Computed values

Cs3NbS4 (I-43m); r2SCAN+rVV10; ρ: 3.56 g cm⁻³; energy above the convex hull of competing phases: 68 meV per atom; crystal binding energy relative to isolated atoms: 4.13 eV atom⁻¹
Na2MgO2 (Pnma); r2SCAN meta-GGA; ρ: 2.66 g cm⁻³; energy above the convex hull of competing phases: 71 meV per atom; crystal binding energy relative to isolated atoms: 3.84 eV atom⁻¹